Computed values

[hybrid DFT (HSE06)] O-vacancy defect near the interface between Si₂N₂O and Si(001), at a depth of 2.3 Å in amorphous Si₂N₂O from interface 2, 2-fold coordinated by Si (remark: one site in one model; one charge is only metastable; includes a wider rearrangement of the stack; this method missed its lab check): thermodynamic transition level ε(+2/0) relative to the valence band maximum of amorphous Si₂N₂O = 1.21 eV, trap depth below the conduction band of amorphous Si₂N₂O, +2/0 transition = 3.80 eV, (+1/0) charge transition level above the Si VBM = -0.99 eV, energy from the +1/0 defect level up to the conduction band minimum of silicon = 2.11 eV, thermodynamic transition level ε(+1/0) relative to the valence band maximum of amorphous Si₂N₂O = 0.72 eV, trap depth below the conduction band of amorphous Si₂N₂O, +1/0 transition = 4.29 eV